compound; functional; remark; thermochemical threshold at 0 K [eV]
dissociative (e,2e) reaction of gas-phase RuH2Cl2 leading to neutral RuH2Cl and the Cl⁺ ion; CCSD(T)//ωB97X-D3(BJ); "not checked against measurements; a species has a lower, rearranged form"; 16.69
the gas-phase dissociative electron attachment e⁻ + SbCl2I → SbCl2 + I⁻; r²SCAN-D4//ωB97X-D3(BJ); not checked against measurements; -0.84
H-atom loss on electron ionization of gaseous MoH(CO) (products: Mo(CO)⁺ + H + 2 e⁻); r²SCAN-D4//ωB97X-D3(BJ); not checked against measurements; 9.34
gas-phase dissociative ionization e⁻ + InMe2(NMe2) → InMe2⁺ + NMe2 + 2 e⁻; ωB97M-V//ωB97X-D3(BJ); not checked against measurements; 8.51